First-principles data

1. AsSb3Si2Zn2 (space group No. 5): PBEsol alloy formation enthalpy from the I-42d parent compounds ZnSiAs2 and ZnSiSb2 13.20 meV atom⁻¹
2. As3SbSi2Zn2 (space group No. 5): HSE06 (remark: doubtful: it includes the strain energy of another functional's geometry) alloy formation enthalpy from the I-42d parent compounds ZnSiAs2 and ZnSiSb2 19.52 meV atom⁻¹